Computed values

Task: estimate the RPBE ΔSCF on r2SCAN+rVV10 geometries result for an O atom (in C4H10O3P; bonded to P, and to 2 Mo of the surface) of reacted BuPO3H2 (split into C4H10O3P (on Mo) and H (on O)) on p(2×1)-O/Mo(110) (0.5 ML, threefold hollow) (adsorbate coverage of 0.55 per nm²) (remark: not checked against measurements; other products may be lower).
Answer: core-level O 1s binding-energy shift (relative to O bonded to P in gaseous BuPO3H2, after adding the adsorbate-free surface's work function) 0.01 eV

Q: What does PBEsol ΔSCF on HSE06 geometries give for an O atom (bonded to 3 Si at 1.78 to 1.92 Å; 4.4 Å from the defect's centre; 1.7 Å into the amorphous SiO2 from the interface) at an O vacancy (charge +2; 5.2 Å into the amorphous SiO2 from the interface) in a stack of SiO2 over Si3N4 (remark: atoms' shifts narrowly missed their lab check; one small model of the interface; not converged with the cell's size)?
A: The core-level O 1s binding-energy shift (relative to the same atom without the defect) is 2.72 eV and the initial-state part of the O 1s shift (relative to the same atom without the defect) is 3.14 eV.

Q: What does RPBE ΔSCF on r2SCAN+rVV10 geometries give for an O atom (in C4CoO4; bonded to C; O-C 1.16 Å; one of 6 alike) of reacted Co2(CO)8 (split into 2 × C4CoO4 (on Cu)) on bare Cu(111) surface (adsorbate coverage of 1.14 per nm²) (remark: not checked against measurements; other products may be lower)?
A: The core-level O 1s binding-energy shift (relative to O bonded to C in gaseous Co2(CO)8, a mean over 6 such atoms, after adding the adsorbate-free surface's work function) is -3.44 eV.

Q: What does HSE06 ΔSCF give for an O atom (bonded to 4 Hf at 2.06 to 2.44 Å; 4.1 Å from the defect's centre; 2.8 Å into the amorphous HfO2 from the interface) at interstitial O (charge -2; 0.3 Å into the amorphous SiO2 from the interface) in a stack of bilayer of a-HfO2 on top of a-SiO2 (remark: atoms' shifts narrowly missed their lab check; one small model of the interface; includes a wider rearrangement of the stack; atoms move off their sites)?
A: The core-level O 1s binding-energy shift (relative to the same atom without the defect) is 0.07 eV.